{"formula": "rhombohedral Sc2BiFeO6", "sg": "R3", "xc": "LDA", "maximum atom-resolved spin moment [μ_B]": 4.069}
{"formula": "cubic Li6CoCl8", "sg": "Fm-3m", "case": "-0.8% biaxial strain in the (111) plane", "xc": "HSEsol", "remark": "doubtful: the cells may be in different spin or electronic states, so their differences needn't come from the stated change", "maximum atom-resolved spin moment [μ_B]": 2.656}
{"formula": "orthorhombic Mn3B2TiO8", "sg": "Pmc2_1", "xc": "PBE+U", "maximum atom-resolved spin moment [μ_B]": 4.630}
{"formula": "tetragonal CaMnAsBi", "sg": "I4/mmm", "case": "+3% biaxial strain in the (001) plane", "xc": "PBE", "maximum atom-resolved spin moment [μ_B]": 3.605, "E(ε) − E(0) [meV per atom]": 14.62, "average in-plane stress (σ_xx + σ_yy)/2 (tensile > 0) [GPa]": 3.099}
{"formula": "tetragonal CuNiNbO4", "sg": "P4_122", "xc": "PBE+U", "maximum atom-resolved spin moment [μ_B]": 1.800}
{"formula": "hexagonal LuNi2C", "sg": "P6_222", "xc": "PBE", "maximum atom-resolved spin moment [μ_B]": 0.000}
{"formula": "double perovskite Bi2MnNiO6", "sg": "P2_1/c", "xc": "PBE+U", "maximum atom-resolved spin moment [μ_B]": 3.230}
{"formula": "V3Se4S2", "case": "ultrathin sheet, on the lattice of Sn3Se4S2", "xc": "r2SCAN", "maximum atom-resolved spin moment [μ_B]": 1.709}